Computed values

protolysis reaction MoI4(g) + HN(CH3)2(g) → Mo(N(CH3)2)I3(g) + HI(g) / ωB97X-D3(BJ) / transition-state entropy relative to the separated reactants at 298 K and 1 bar for the triplet pathway -146.2 J/(mol K) / ZPE(TS) − ZPE(separated reactants) for the triplet channel -13.8 kJ mol⁻¹
gaseous NbFCl4, name: tetrachlorofluoroniobium / G0W0@ωB97X-D3(BJ)//ωB97X-D3(BJ) (remark: not checked against measurements) / IE of occupied level 7, numbered from the top with degenerate levels merged 15.8 eV / IE of occupied level 8, numbered from the top with degenerate levels merged 16.5 eV / IE of occupied level 9, numbered from the top with degenerate levels merged 25.3 eV / IE of occupied level 10, numbered from the top with degenerate levels merged 25.9 eV / IE of occupied level 11, numbered from the top with degenerate levels merged 35.8 eV
BH3* → BH2* + H* on Ru(0001) with 3.1 Me-amd per nm², 1.59 nm² cell, Me-amd: N,N'-dimethylacetamidinate / optB88-vdW//rev-vdW-DF2 (remark: the same calculation in rev-vdW-DF2 missed its lab check on clean surfaces' barriers; any barrier to entering the layer is left out) / apparent activation barrier, referenced to the gas-phase reactant -2.24 eV
monoclinic ZrO2 in P21/c, No. 14, N–Cl defect pair (N_O–Cl_O), charge +3, spin 1/2, on the O site with 3 Zr at a mean 2.09 Å and the O site with 3 Zr at a mean 2.09 Å, about C1 symmetry, nucleus: Zr with 7 O at 2.03 to 2.28 Å, 3.1 Å from the atom with the most spin / HSE / CQ(⁹¹Zr) -27.7 MHz / asymmetry of the EFG tensor 0.65 / net unpaired spin inside the atomic Voronoi polyhedron 0.011 electrons / spin-up minus spin-down s occupation in the atom's PAW sphere 0.003 electrons / p-orbital spin population in the atom's PAW sphere 0.001 electrons / d-projected spin magnetization within the atom's PAW sphere 0.006 electrons
monoclinic Ga2O3, vacancy–Li defect pair (V_O–Li_Ga), 6 O around the Ga site (mean 2.00 Å) and 3 Ga around the O site (mean 1.87 Å), M = 1 μ_B for charge -1, 0 μ_B for charge -2, charge -1 in its metastable form / DD-r2SCAN (remark: one charge is never the lowest (negative U); such values missed their lab check) / E_rel (q = -1, from the q = -2 geometry) 1.38 eV / Huang-Rhys parameter for charge state -1, from the relaxed geometry of charge state -2 45 / effective phonon frequency ħΩ for charge state -1 in the -1/-2 configuration coordinate diagram 27 meV / E_rel (q = -2, from the q = -1 geometry) 1.54 eV / Huang-Rhys parameter for charge state -2, from the relaxed geometry of charge state -1 41 / effective phonon frequency ħΩ for charge state -2 in the -1/-2 configuration coordinate diagram 33 meV
near-interface interstitial H atom in the Al2SiO5-on-GaN(0001) stack, 2.5 Å into the amorphous Al2SiO5 from interface 1, the Ga face, (0001), of GaN against Al2SiO5, bonded to 1 O at charge +1, bonded to 1 Al + 1 Si at charge -1 / HISS (remark: one site in one model; includes a wider rearrangement of the stack; the same calculation in HSE06 missed its lab check) / defect transition level (+1/-1) above EV of GaN 3.72 eV
an As vacancy near the interface of Al2O3 on As-terminated In0.5Ga0.5As(001), 1.1 Å into the In0.5Ga0.5As from interface 1, the upper As-terminated (001) face of In0.5Ga0.5As against Al2O3, at a site bonded to 1 Al + 1 Ga + 1 In / HSE (remark: one site in one model; one charge is only metastable; not converged with the cell's size; this method missed its lab check) / (+2/+1) charge transition level above the VBM of amorphous Al2O3 3.86 eV / thermodynamic transition level (+2/+1), energy below the conduction band minimum of amorphous Al2O3 1.58 eV
amorphous CaMgSi2O6 network, reaction Si-O + HF → Si-F + H-O of one molecule with one Si-O bond, for one 1.62 Å Si–O bond chosen for a low-energy transition state, attacked Si bonded to 4 O, leaving O bonded to 1 Si and 2 Mg at 110° and 120° to that bond / r2SCAN+rVV10 (remark: a learned potential made the glass; other bonds change too; the highest of 2 saddles; the attacked bond doesn't fully break) / transition-state ΔZPE with respect to the free molecule and the bare glass 0.05 eV
amorphous Zr2Al2O7 network, reaction Al-O + H2 → Al-H + H-O of one molecule with one Al-O bond, at one 1.86 Å bond of the attacked AlO5 unit, selected for low transition-state energy, the leaving O bound to 2 Al and 2 Zr at 90°, 132° and 140° from the bond / transition-state theory on r2SCAN+rVV10 (remark: not checked against measurements; a learned potential made the glass; the search is unsure in glasses with a metal; rough, as the saddle's unstable mode wasn't resolved; no tunnelling or back reaction) / log10 of the rate constant in s⁻¹ from the pre-reaction complex at 400 °C 10.6 / log10 of the reaction rate per bond in s⁻¹ at 400 °C, in equilibrium with the gas at 1 bar -4.1 / log10 of the rate constant in s⁻¹ from the pre-reaction complex at 900 °C 11.6 / log10 of the reaction rate per bond in s⁻¹ at 900 °C, in equilibrium with the gas at 1 bar 0.3
HCOOH* → HCO* + OH* on (CH3)3CN-precovered Mo(321) (3.0 (CH3)3CN/nm²), surface cell area 1.67 nm² / harmonic transition-state theory on r2SCAN+rVV10//rev-vdW-DF2 (remark: the same calculation in rev-vdW-DF2 missed its lab check on clean surfaces' barriers; the layer rearranges into a lower form than its reference; the layer has a lower arrangement that the search missed; counts from the reactant's rearranged layer; the top may be too high, as its layer is in a higher form than the reactant's; the search may have missed a lower arrangement of the layer) / log₁₀ of the forward rate constant kf (s⁻¹) at 200 °C 9.2 / log₁₀ of the forward rate constant kf (s⁻¹) at 300 °C 10.0 / log₁₀ of the forward rate constant kf (s⁻¹) at 400 °C 10.5
4H-SiC in P63mc, Mg on Si's site next to Ti on Si's site, 4H polytype, charge 0, spin 1, on the quasi-cubic site of Si and the quasi-cubic site of Si, about C1 symmetry, nucleus: Si with 4 C at 1.85 to 1.88 Å, 1.85 Å from the atom with the most spin / DD-PBE0 on HSE06 geometries (remark: the ground state is unsure) / net unpaired spin inside the atomic Voronoi polyhedron 0.002 electrons
the gas-phase protolysis Pt(CH3)2(CO)2 + HBr → Pt(CH3)Br(CO)2 + CH4 / PW6B95-D3(BJ)//ωB97X-D3(BJ) (remark: the same calculation in ωB97M-V missed its lab check on transition metals' reaction enthalpies) / reaction enthalpy ΔHr (298 K) -126.0 kJ mol⁻¹
Ge, Si–C defect pair (Si_Ge–C_Ge), at the measured lattice, charge 0, C3v symmetry, local vibrational mode: the 4th highest of 4 / r²SCAN / ¹²C→¹³C isotope shift of the harmonic frequency for the defect's C atom -1.3 cm⁻¹ / ²⁸Si→³⁰Si isotope shift of the harmonic frequency for the defect's Si atom -6.6 cm⁻¹
reaction Co(cyclo[C(CHCH3)CHCHCHCH])(EtCp)* → Co(EtCp)* + cyclo[C(CHCH3)CHCHCHCH]* on Co/Si-terminated CoSi2(110) / harmonic transition-state theory on rev-vdW-DF2 (remark: this method missed its lab check on barriers) / log₁₀ of the forward rate constant kf (s⁻¹) at 200 °C 7.5 / log₁₀ of the forward rate constant kf (s⁻¹) at 300 °C 8.6 / log₁₀ of the forward rate constant kf (s⁻¹) at 400 °C 9.4 / log₁₀(k_−1/s⁻¹), reverse step, per site with θ = 1 for each reacting adsorbate, T = 300 °C -8.3
transition state of the gas-phase protolysis WH2Cp2 + (CH3)2NNH2 → WH(CH3N(CH3)NH)Cp2 + H2, on the S = 0 spin surface / ωB97X-D3(BJ) / incipient H–H bond length 1.54 Å / Mayer bond index of the incipient H–H bond 0.24
(111) surface of CdF2, ligand transfer F* + TiCl4 → Cl* + TiFCl3, which hands Cl to a top Cd atom (originally bonded to 7 F), 1.50 nm² surface cell / ωB97M-V//r2SCAN+rVV10 (remark: not checked against measurements) / E(most strongly bound state found) − E(separated reactants) -2.29 eV / ΔEr from the lowest-energy bound state found to the separated products 1.29 eV